At the r2SCAN+U level, Sr<sub>4</sub>ScMoO<sub>8</sub> (space group P2/m, monoclinic) shows an electron mass (along a) of 0.61 m_e and an electron mass (along b) of 0.63 m_e.
At the r2SCAN meta-GGA level, BaLa<sub>2</sub>TeO<sub>7</sub> (space group P2<sub>1</sub>/c, monoclinic) shows an electron mass (along b) of 0.70 m_e, an electron mass (at 6° from the normal to the ab plane) of 0.78 m_e and an electron mass (at 6° from a) of 1.4 m_e.
At the r2SCAN+rVV10 level, C6H6O7 (space group P212121) shows an electron mass (along c) of 6.0 m_e, an electron mass (along b) of 6.3 m_e and an electron mass (along a) of 23 m_e.
At the r2SCAN meta-GGA level, Pb<sub>4</sub>Zr<sub>2</sub>Ta<sub>2</sub>O<sub>13</sub> (space group P1, triclinic) shows an electron mass (at 34° from the normal to the ac plane) of 0.37 m_e, an electron mass (at 40° from b) of 0.41 m_e and an electron mass (at 10° from a) of 0.45 m_e.
At the r2SCAN+U level, Li<sub>6</sub>NiO<sub>4</sub> (space group Pmmn, orthorhombic) shows an electron mass (along b) of 5.3 m_e, an electron mass (along a) of 8.3 m_e and an electron mass (along c) of 14 m_e.
At the r2SCAN meta-GGA level, LiCdF<sub>4</sub> (space group P-1, triclinic) shows an electron mass (at 6° from the normal to the ab plane) of 4.0 m_e, an electron mass (at 8° from b) of 22 m_e and an electron mass (at 3° from a) of 39 m_e.
According to r2SCAN meta-GGA, Sr<sub>6</sub>Bi<sub>2</sub>Al<sub>12</sub>O<sub>27</sub> (space group R3, rhombohedral) has an electron mass (in the ab plane) of 2.9 m_e and an electron mass (along c) of 0.91 m_e.
According to r2SCAN+rVV10, NH<sub>4</sub>BAsO<sub>4</sub>F (space group Cc, monoclinic) has an electron mass (along b) of 0.60 m_e, an electron mass (at 9° from [10−1]) of 0.66 m_e and an electron mass (at 29° from the normal to the bc plane) of 0.69 m_e.